Computed values

When monoclinic Sr$_{6}$TeS$_{4}$Se [C2/m, No. 12] is calculated with HSE12s (remark: doubtful: it includes the strain energy of another functional's geometry), the mixing enthalpy with respect to C2/m Sr$_{6}$S$_{5}$Se and C2/m Sr$_{6}$Te$_{5}$Se is 28.47 meV per atom.